Computed values

At the vdW-DF3-opt2 level, a Ga₃Al₂N₂P₃(100) slab in I4̄m2 (7.2 Å film) (remark: doubtful: the cells may differ in a second way, such as a distortion that only some of them made, so their differences needn't come from the stated change) shows a theoretical energy gap of 0.48 eV.